Computed values

[WC] ordered Si₀.₇₅Ge₀.₂₅ (Fm-3m, cubic) (remark: doubtful: the k-mesh, or the interpolation on it, may be too coarse): DOS within ~0.2 eV of EF = 0.449 states/eV per atom, average vF = 14.42 10⁵ m/s
[HSE06] MgLaCd₂ (Fm-3m, cubic): DOS within ~0.2 eV of EF = 0.392 states/eV per atom, average vF = 7.210 10⁵ m/s
[SCAN] NbNi₃ (Pm-3m, cubic): DOS within ~0.2 eV of EF = 1.432 states/eV per atom, average vF = 1.666 10⁵ m/s, spin polarisation in the vicinity of the Fermi level = 62.41 %, max. atomic spin moment ms = 0.358 μ_B
[PBEsol] TaMoCuPt (Pmmm, orthorhombic), same cell size and shape as TaMoIrPt: DOS within ~0.2 eV of EF = 0.856 states/eV per atom, average vF = 3.961 10⁵ m/s, Drude ħω_p (rms average over x, y and z) = 5.620 eV, bulk resistivity × MFP, directional mean = 8.099 10⁻¹⁶ Ω m²
[MS2] W2Nb (Cmcm): DOS within ~0.2 eV of EF = 0.413 states/eV per atom
[HISS] Cd₄SnSe₅ (I4/mmm, tetragonal), +1% uniaxial strain parallel to [110]: DOS within ~0.2 eV of EF = 0.074 states/eV per atom, elastic strain energy = 0.731 meV atom⁻¹, σ (uniaxial, tension positive) = 0.976 GPa
[PBEsol] CaRu₂P₂ (I4/mmm, tetragonal): DOS within ~0.2 eV of EF = 0.283 states/eV per atom
[r2SCAN] V₆AlZn (Amm2, orthorhombic): DOS within ~0.2 eV of EF = 0.869 states/eV per atom
[r2SCAN+SOC] A15 V₃Au (Pm-3n, cubic), -1.2% equibiaxial strain in (001) (remark: doubtful: the average over energy may be far from the value at the Fermi level itself, and can even change the other way): DOS within ~0.2 eV of EF = 1.605 states/eV per atom
[PBEsol] MoFe₄ (I4/m, tetragonal): DOS within ~0.2 eV of EF = 0.731 states/eV per atom, spin polarisation in the vicinity of the Fermi level = 9.03 %, G_VRH = 97.83 GPa, VRH-averaged elastic modulus E = 257.2 GPa, elastic modulus C11 = 351.6 GPa, elastic modulus C12 = 146.9 GPa
[r2SCAN+rVV10] MgAu₂Al (Fm-3m, cubic): DOS within ~0.2 eV of EF = 0.248 states/eV per atom, average vF = 13.79 10⁵ m/s
[HSE06] WSi₃C₄ (Amm2, orthorhombic), -3% equibiaxial strain in (001): DOS within ~0.2 eV of EF = 0.119 states/eV per atom, elastic strain energy = 25.02 meV atom⁻¹, average in-plane stress (tensile positive) = -12.57 GPa
[optB88-vdW] Cu₃Ir (I4/mmm, tetragonal): DOS within ~0.2 eV of EF = 0.803 states/eV per atom, average vF = 2.310 10⁵ m/s
[r2SCAN+rVV10] IrCu₂Al (I4/mmm, tetragonal), same cell size and shape as NiCu₂Al: DOS within ~0.2 eV of EF = 0.437 states/eV per atom, average vF = 5.859 10⁵ m/s
[BEEF-vdW] Ca₂PtAu (Amm2, orthorhombic): DOS within ~0.2 eV of EF = 0.373 states/eV per atom, average vF = 6.291 10⁵ m/s
[r2SCAN] ordered Sn₀.₂₅Si₀.₇₅ (P2/m, monoclinic), same cell size and shape as GeSi₃: DOS within ~0.2 eV of EF = 0.047 states/eV per atom
[r2SCAN+SOC] TiAgCu₄ (F-43m, cubic), sheared by +1.5% between the [001] and [110] axes: DOS within ~0.2 eV of EF = 0.657 states/eV per atom, elastic strain energy = 0.753 meV atom⁻¹, shear component of the stress tensor = 1.195 GPa
[r2SCAN] B₃Al₂N₃P₂ (R3m, rhombohedral): DOS within ~0.2 eV of EF = 0.129 states/eV per atom
[AM05] NbMoGe₂ (Imm2, orthorhombic): DOS within ~0.2 eV of EF = 0.629 states/eV per atom, average vF = 3.024 10⁵ m/s
[WC] Zr2TiAu (P4/mmm): DOS within ~0.2 eV of EF = 0.849 states/eV per atom, average vF = 2.727 10⁵ m/s
[r2SCAN] Ni₇Ge (Fm-3m, cubic), +1.2% equibiaxial strain in (001): DOS within ~0.2 eV of EF = 0.880 states/eV per atom, spin polarisation in the vicinity of the Fermi level = -61.74 %, max. atomic spin moment ms = 0.854 μ_B, elastic strain energy = 2.495 meV atom⁻¹, average in-plane stress (tensile positive) = 3.019 GPa
[PBEsol+SOC] TaGeSi (Fdd2, orthorhombic), same cell size and shape as MoGeSi: DOS within ~0.2 eV of EF = 0.337 states/eV per atom
[LDA] LaO₂ (P-1, triclinic): DOS within ~0.2 eV of EF = 0.747 states/eV per atom
[PBEsol+SOC] Nb₄CN₃ (Pmm2, orthorhombic): DOS within ~0.2 eV of EF = 0.401 states/eV per atom
[MS-PBEl] TiTa₃Si₂ (Fmm2, orthorhombic), +1.5% equibiaxial strain in (001): DOS within ~0.2 eV of EF = 0.603 states/eV per atom
[HSE06] TiMoCu₂Ge₄ (P4mm, tetragonal): DOS within ~0.2 eV of EF = 0.190 states/eV per atom
[r2SCAN+rVV10] Pb2Fe2OS2F2 (I4/mmm) (remark: doubtful: the run may have ended in a false, metastable or unconverged electronic or spin state): DOS within ~0.2 eV of EF = 0.227 states/eV per atom, spin polarisation in the vicinity of the Fermi level = -99.76 %
[LDA] ZrNiCuSi2 (I-4m2), +2.4% uniaxial strain along [100], other dimensions held: DOS within ~0.2 eV of EF = 0.287 states/eV per atom, elastic strain energy = 6.546 meV atom⁻¹, σ (uniaxial, tension positive) = 6.477 GPa
[r2SCAN+D3(BJ)-ATM] Y₃As₂Bi (P-3m1, trigonal), ε_biax = +1.6% in the (0001) plane, all other strains zero: DOS within ~0.2 eV of EF = 0.146 states/eV per atom, elastic strain energy = 7.026 meV atom⁻¹, average in-plane stress (tensile positive) = 2.578 GPa
[rSCAN] Sn₂SiC (P3m1, trigonal), +2% uniaxial strain parallel to [0001]: DOS within ~0.2 eV of EF = 0.174 states/eV per atom, average vF = 3.623 10⁵ m/s
[LDA] ZrTaAlC (P6₃mc, hexagonal): DOS within ~0.2 eV of EF = 0.312 states/eV per atom
[r2SCAN] MgCu₂Ga (P4/mmm, tetragonal), sheared by +2.4% between the [100] and [001] axes: DOS within ~0.2 eV of EF = 0.256 states/eV per atom, average vF = 11.12 10⁵ m/s, elastic strain energy = 1.607 meV atom⁻¹, shear component of the stress tensor = 1.557 GPa